DFT results

- hexagonal La3MnGa3Ge2 (P-62m): r2SCAN mean atomic volume 23 A^3/atom